Computed values

Task: estimate the PBEsol result for the (100) surface of GdScGe (I4/mmm) (8.4 Å thin film).
Answer: magnetic moment 2.68 μB/atom

Task: estimate the PBEsol result for the Hᵢ (q = 0) defect in BaUSi₂O₈ (Cmcm) (24-atom supercell, referenced to the pure elements).
Answer: defect formation energy 2.33 eV

Task: estimate the MACE-MPA-0+D3(BJ) (machine-learned potential) result for the Te_Se (q = 0) defect in Al₂TeSe₄ (I4/m) (28-atom supercell, referenced to the pure elements).
Answer: defect formation energy 0.70 eV

Q: What does HSE06 give for the v_Y (q = 0) defect (next to 2 Ga, 6 Rh and 6 Y) in Y₆Rh₅Ga (C2/m) (24 atoms per supercell)?
A: The near-Fermi-level density of states (DOS, window half-width ≈ 0.4 eV) is 0.489 states/eV per atom.

Task: estimate the r2SCAN result for the (101) surface of CaCoF₄ (I4₁/a) (9.4 Å thin film).
Answer: largest on-site spin moment 2.669 Bohr magnetons

Task: estimate the r2SCAN+D3(BJ) result for Sc₂Pt₅Ge (Pbam).
Answer: near-Fermi-level density of states (DOS, window half-width ≈ 0.4 eV) 0.539 states/eV per atom

Task: estimate the LDA result for LiAgHgSnS₃Te (P1).
Answer: average volume per atom 24.4 Å^3/atom

Task: estimate the vdW-DF-cx result for the Cd_In defect in La₃InO₆ (Cmc2₁) (1 out of 4).
Answer: total spin moment ms of the cell 1 Bohr magnetons and largest on-site spin moment 0.498 Bohr magnetons

Task: estimate the r2SCAN result for the Sn_Ga defect in Ca₂Cu₃Ga₂ (C2/m) (1 out of 8).
Answer: lattice parameter a 10.79 Å, cell parameter along the b axis 4.091 Å, unit-cell parameter c 6.864 Å, average of the 5 shortest interatomic distances from the doping site 2.622 Å and volume change per atom 1.537 %

Q: What does PBEsol give for the Au_Zn defect in Zr₅ZnSn₃ (P6₃/mcm) (1 out of 4)?
A: The near-Fermi-level density of states (DOS, window half-width ≈ 0.4 eV) is 0.724 states/eV per atom.

Task: estimate the PET-OMat-S (machine-learned potential) result for the v_Zn (q = 0) defect (next to 4 Rh, 3 Si and 4 Zn) in MgRh₂Zn₃Si₂ (P3m1) (32-atom supercell, referenced to the pure elements).
Answer: defect formation energy 1.19 eV

Q: What does PBEsol give for Zn substituting for In in InAu2Sb (Pm) (1 in 8)?
A: The near-Fermi-level density of states (DOS, window half-width ≈ 0.4 eV) is 0.379 states/eV per atom.

Task: estimate the HSE06 result for the (110) surface of MgScNi (P4/mmm) (4.5 Å thin film) (remark: doubtful: it includes the strain energy of another functional's geometry).
Answer: γ_surf 1.17 J m⁻²

Q: What does optB88-vdW give for the (100) surface of SrPd₄Bi₂ (P4₂/mnm) (12.3 Å thin film) (remark: doubtful)?
A: The near-Fermi-level density of states (DOS, window half-width ≈ 0.2 eV) is 0.590 states/eV per atom.

Task: estimate the r2SCAN+SOC result for Se substituting for P in La4GePTe2 (P2/m) (1 in 4) (remark: doubtful: it includes the strain energy of another functional's geometry).
Answer: substitution energy -0.88 eV

Task: estimate the MS-PBEl result for a (110) slab of NbWMo (~8 Å thick ({10-10} of the parent hexagonal lattice), outermost W replaced by Al).
Answer: near-Fermi-level density of states (DOS, window half-width ≈ 0.2 eV) 0.825 states/eV per atom